Computed values

C4H9NO4Te (space group Pc) / rVV10 / electron effective mass: 1.34 electron masses
BaLa2O4 (space group Cmcm), +1.5% uniaxial strain along [100] / r²SCAN / electron effective mass: 0.77 electron masses
MgGeO3 (space group P21/m) / rev-vdW-DF2 / electron effective mass: 0.37 electron masses
C13H10N4O5 (space group C2), -1.5% biaxial strain in the (010) plane / rVV10 (remark: doubtful) / electron effective mass: 3.68 electron masses
Rb2K2MgBi2 (space group R-3m), on the lattice of Rb2K2CdBi2 / SCAN / electron effective mass: 0.17 electron masses
ZrSnSi2O8 (space group I-4) / MS-B86bl / electron effective mass: 0.47 electron masses
Ruddlesden–Popper Sr3Ti2O7 (space group I4/mmm), -4.5% biaxial strain in the (110) plane, other dimensions held / GGA-PBEsol / electron effective mass: 0.53 electron masses
H2Ca2O3 (space group P-3m1) / GLLB-SC / electron effective mass: 0.58 electron masses